DFT results

Compound  Symmetry  System  Theory  Remark  Result
wurtzite GaN  P63mc  K on Ga's site, charge +1, spin 3/2, about Cs symmetry, nucleus: N with 4 Ga at 1.94 to 1.95 Å, 2.87 Å from the atom with the most spin, mean of 3 alike  DD-PBE0 on HSE06 geometries  a state with opposed spins is lower; the ground state is unsure  isotropic ¹⁴N hyperfine coupling a 1.56 MHz; axial ¹⁴N hyperfine coupling b (A∥ = a + 2b) 0.96 MHz; quadrupole coupling eQVzz/h of ¹⁴N 0.18 MHz; net spin on the atom (in its Voronoi cell) 0.050 electrons
beta-silicon nitride  P63/m, No. 176  Al incorporated on the Si sublattice adjacent to Ti incorporated on the Si sublattice, charge 0, spin 1/2, about C1 symmetry, nucleus: N with 3 Si at 1.74 to 1.76 Å, 2.86 Å from the atom with the most spin  PBEsol on HSE06 geometries  -  isotropic ¹⁴N hyperfine coupling a 3.47 MHz; axial ¹⁴N hyperfine coupling b (A∥ = a + 2b) 4.71 MHz; quadrupole coupling eQVzz/h of ¹⁴N -1.43 MHz; net spin on the atom (in its Voronoi cell) 0.090 electrons
hexagonal boron nitride  -  Al incorporated on the B sublattice adjacent to Si incorporated on the B sublattice, at the measured lattice, charge 0, spin 1/2, about C1 symmetry, nucleus: N with 3 B at 1.44 to 1.45 Å, 3.12 Å from the atom with the most spin  r2SCAN on HSE06 geometries  in a test radical the isotropic part was over 25% off the all-electron value  isotropic ¹⁴N hyperfine coupling a 13.4 MHz; axial ¹⁴N hyperfine coupling b (A∥ = a + 2b) 2.58 MHz
AlN (aluminum nitride)  -  Sc incorporated on the Al sublattice adjacent to an Al-site vacancy, charge 0, spin 3/2, about Cs symmetry, nucleus: N with 2 Al at 1.83 Å and 1 Sc at 2.00 Å, 3.23 Å from the atom with the most spin  r2SCAN on HSE06 geometries  in a test radical the isotropic part was over 25% off the all-electron value  isotropic ¹⁴N hyperfine coupling a 13.7 MHz; axial ¹⁴N hyperfine coupling b (A∥ = a + 2b) 6.73 MHz